Calculated properties

| Formula | Space group | Case | Theory | Remark | Result |
|---|---|---|---|---|---|
| m-hafnium dioxide | - | Al(Hf)-H(i) pair, overall spin moment 1 μB when the defect charge is -1, 0 μB when it is -2, metastable arrangement when it is -2 | HISS + one-dimensional multiphonon theory with HSE06 coupling | one charge is never the lowest (negative U); a lower electronic state was found; depends on the cell's size; such values missed their lab check badly, and real capture can be far faster | σ_n(T = 300 K) for direct multiphonon capture of an electron at a defect of charge -1 1.7e-19 cm² |
| Ru(tmm)(CO)3 adsorbed on Al-terminated RuAl(100) precovered with 14.9 Al per nm² | - | 1.61 nm² cell, tmm: trimethylenemethane | RPBE//rev-vdW-DF2 | the same calculation in rev-vdW-DF2 missed its lab check on clean surfaces; the surface itself rearranges; an adsorbed state may be short-lived; the layer is metastable | adsorption energy E_ads (negative = bound) 1.02 eV |
| indium gallium zinc oxide | P2/m, No. 10 | N(O) defect, ordered cations, at the O site with nearest neighbours 3 In + 1 Zn (d_avg = 2.12 Å), spin moment 0 μB in the +5 charge state and 1 μB in the +4 charge state | HSE | it has rearranged away from the named sites; an unsure charge correction; such values missed their lab check | 0 K emission peak width (FWHM) for capture of a CBM electron by the +5 charge state 0.56 eV |
| bare wurtzite ZnO(10-10) | - | ordered monolayer of the thiol C18H38S (R-SH → RS* + H*, R = octadecyl, H* on a surface anion) | optB88-vdW on rev-vdW-DF2 geometries | this kind of calculation missed its lab check | most stable coverage by energy per molecule (among 2.98, 3.98 and 4.47) 2.98 molecules/nm² |
| single gas-phase pair of neutral O and Ar atoms | - | lowest electronic state found, relative to the separated-atom limit | scalar-relativistic PBE0 | not checked against measurements | pair potential V(r) at r = 2.4 Å 0.175 eV; pair potential V(r) at r = 2.6 Å 0.069 eV; pair potential V(r) at r = 2.8 Å 0.022 eV |
| intergranular iridium vacancy transport in CsCl-type IrAl along the Σ3 (111)[1-10] symmetrical tilt boundary | - | - | GGA-PBEsol | not checked against measurements | defect formation energy at the boundary minus that of the same defect in bulk IrAl 1.08 eV |
| ligand-exchange reaction Ir(acac)(CO)2 + SiCl4 → IrCl(CO)2 + SiCl3OC(CH3)(CHC(CH3)(O)) in the gas phase | - | acac: acetylacetonate | ωB97X-D3(BJ) | - | molar reaction entropy Δ_rS at T = 298 K and p = 1 bar 39.4 J/(mol K); zero-point energy difference (products minus reactants) -1.5 kJ/mol |
| bcc Mo(110) / 7.2 N atoms per nm² / hcp Ru(0001) junction | - | stack order bottom → top, 14:15 coincidence-lattice match, strained by at most 1.4%, twist angle 11° between consecutive crystals' close-packed rows | r²SCAN | an idealized interface | Bader charge transfer per unit area, N (positive when the N donates electrons) -10.8 e/nm² |
| 4H-carborundum | - | Ti(C) defect, 4H, C(h) site, q = +2, Ti off-site in an interstitial-vacancy-like geometry | GGA-PBEsol | from a small supercell, whose images affect the defect strongly | distance r(Ti–C) to the 3rd–4th nearest C (counting atoms neighbouring Ti or its initial position) 2.41 angstrom; k_stretch(Ti–C) for the 3rd–4th closest C to Ti among those adjacent to it or to its initial site 2.0 eV/Å²; d(Ti–Si) for the 4th–5th nearest Si atoms among those neighbouring Ti or its original site 2.41 angstrom; Ti–Si stretching force constant for the 4th to 5th nearest Si among the neighbors of Ti and of its initial site 8.2 eV/Å²; 6th shortest Ti···Si contact distance among Si atoms adjacent to Ti or to its initial position 3.30 angstrom; stretching constant k(Ti–Si) for the 6th nearest Si among atoms neighboring Ti or its starting site -1.2 eV/Å² |
| bilayer of H-MoSTe (Te-Mo-S from the bottom) on WSe2 sliding from AbA BaB to AbA CbC stacking | - | sites labeled bottom to top, uppercase for anions and lowercase for cations, strained to the same lattice parameter | r2SCAN+rVV10 | not checked against measurements | cell parameter a 3.325 angstrom; in-plane biaxial strain of the WSe2 layer 0.66 %; biaxial strain of the H-MoSTe (Te-Mo-S from the bottom) layer -0.74 %; magnitude of the electrostatic potential step across a lone H-MoSTe layer on this lattice 1.536 V; electrostatic potential step change (top − bottom, in vacuum) 26.1 mV; switchable 2D polarisation (half the magnitude of the change in vertical dipole per unit area) 0.116 pC/m |
| bond scission of adsorbed CH2CO that gives CH2C* and O* on rhodium (211) | - | - | harmonic transition-state theory on rev-vdW-DF2 | this method missed its lab check on barriers | log10 of the rate constant of the forward reaction in s⁻¹ at 200 °C 7.0; log10 of the rate constant of the forward reaction in s⁻¹ at 300 °C 8.0; log10 of the rate constant of the forward reaction in s⁻¹ at 400 °C 8.8; log10 of the backward rate constant in site⁻¹ s⁻¹ at 300 °C and unit coverages 4.9; log10 of the reactive sticking probability at 300 °C 0.0 |
| a-In-Ga-O (cation ratio In:Ga = 2:1) | - | O atom (bonded to 3 In at 2.08 to 2.12 Å), quenched structure 1, no defects | LAK on r2SCAN geometries | such values missed their lab check; a learned potential made the glass | ¹⁷O quadrupole coupling constant (C_Q) 4.19 MHz |
| a rearranged form of amorphous SiO2 with OH, after replacing 1.4 OH per nm² by F | - | 1.45 nm² cell | r2SCAN+rVV10 | from a provisional projection; one patch of a glass that a learned potential made | average ICOHP of the F-Si bonds for added F coordinated to 1 Si -9.19 eV; mean ICOBI per F–Si bond, added F with 1 Si neighbors 0.69 |
| bond scission of adsorbed CH3C(CH)OH that gives CH3C(CH)O* and H* on molybdenum (110) | - | - | optB88-vdW//rev-vdW-DF2 | the same calculation in rev-vdW-DF2 missed its lab check | transition-state energy relative to the adsorbed reactant 0.51 eV |
| iridium | Fm-3m, No. 225 | freestanding 1.23-nm-diameter nanowire oriented along the [100] direction, periodic cell of 32 atoms, current parallel to the wire, at 300 K | PBEsol on rescaled r2SCAN geometries | not checked against measurements | Sharvin conductance 16.3 G₀; ballistic conductance per unit cross-sectional area 1.08 ×10¹⁵ S/m²; ballistic conductance per area normalized to the bulk value 0.523; CRTA conductivity divided by the bulk value at identical τ 0.226 |
| Cl atom adsorbed on the Co/Si-terminated (100) surface of CoSi | - | - | r2SCAN+rVV10//rev-vdW-DF2 | the same calculation in rev-vdW-DF2 missed its lab check on binding energies; the slab's lower magnetic state isn't used | free energy of adsorption with harmonic vibrational contributions at 200 °C and 10 Pa -2.55 eV; free energy of adsorption with harmonic vibrational contributions at 300 °C and 10 Pa -2.35 eV; free energy of adsorption with harmonic vibrational contributions at 400 °C and 10 Pa -2.15 eV |
| gaseous C8H18Ge2 (SMILES [CH3][Ge]([CH3])([CH3])[C]#[C][Ge]([CH3])([CH3])[CH3]) | - | from the crystal with space group P21/c, 2 formula units per primitive cell, hypothetical packing copied from the Si analogue | rev-vdW-DF2 | - | electric dipole moment 0.00 D; mean r(Ge–C) 1.948 angstrom |
| gas-phase reaction HfMe(OMe)3 → Hf(OMe)3 + Me | - | - | CCSD(T)//PBE0-D3(BJ) | not checked against measurements | bond dissociation enthalpy at 298 K 319.0 kJ/mol |
| Σ3 (55-1)/(117)[1-10] asymmetric tilt grain boundary in fcc Au | - | - | r²SCAN | not checked against measurements | separation energy per unit area with respect to the crystal's relaxed free surfaces 1.88 J m⁻²; bulk cleavage energy on the grain boundary planes 2.11 J m⁻² |
| single gas-phase pair of neutral Ti and Zr atoms | - | lowest electronic state found, relative to the separated-atom limit | scalar-relativistic ωB97M-V | not checked against measurements | pair potential V(r) at r = 1.2 Å 44.54 eV; pair potential V(r) at r = 1.3 Å 26.84 eV; pair potential V(r) at r = 1.4 Å 15.48 eV; pair potential V(r) at r = 1.5 Å 8.304 eV; pair potential V(r) at r = 1.6 Å 3.955 eV; pair potential V(r) at r = 1.8 Å 0.077 eV |
| gas-phase reaction AsCl2(OEt) → AsCl2 + OEt | - | - | ωB97M(2)//PBE0-D3(BJ) | not checked against measurements | bond dissociation enthalpy at 298 K 319.1 kJ/mol |
| unimolecular gas-phase decomposition of Al(SH) to Al + SH | - | - | r2SCAN-D4//ωB97X-D3(BJ) | not checked against measurements | bond dissociation energy D_0 3.81 eV |
| an isolated pair of neutral Cu and Ru atoms | - | lowest electronic state found, spin-unrestricted | scalar-relativistic r2SCAN | - | N↑ − N↓ at 0.7 Å separation 1; N↑ − N↓ at 0.8 Å separation 1; N↑ − N↓ at 0.9 Å separation 1; N↑ − N↓ at 1 Å separation 1; N↑ − N↓ at 1.1 Å separation 1; N↑ − N↓ at 1.2 Å separation 1 |
| EtI adsorbed on Si(100)-(2×1), with one Cl on each dimer atom | - | molecular adsorbate, areal density 0.85 nm⁻² | RPBE-D3//r2SCAN+rVV10 | not checked against measurements | adsorption energy (negative if bound) -0.27 eV |